Computed values

LAK on r2SCAN geometries gives an O atom (neighbours Ga at 1.84 Å (which has 4 O), Zn at 2.01 Å (4 O), Zn at 2.08 Å (4 O), Zn at 2.10 Å (4 O); 2.9 Å from the defect) at interstitial H (charge -1; as H on metal; nearest metals Zn at 1.6 Å, In at 1.9 Å, Zn at 2.9 Å, In at 3.1 Å and Ga at 3.2 Å) in amorphous InGaZnO4 (cooled at 270 K/ps) (remark: such values missed their lab check; a learned potential made the glass; usually not the lowest form at this charge; the sign means little, as η is near 1) a ¹⁷O quadrupole coupling C_Q (eQV_zz/h) of 2.29 MHz and a quadrupole asymmetry parameter η of 1.
ωB97X-D3(BJ) predicts that gaseous HfCp(OMe)⁺ (doublet, cation of: (cyclopentadienyl)(methoxo)hafnium) has a q_Hirshfeld(Hf) of 0.86 e, a total Hirshfeld charge of the cyclopentadienyl group of 0.20 e, a q_Hirshfeld(OMe) of -0.07 e, a Hirshfeld spin population on the Hf atom of 0.88, a Cp spin population (Hirshfeld) of 0.11 and a Hirshfeld spin pop. on OMe of 0.01.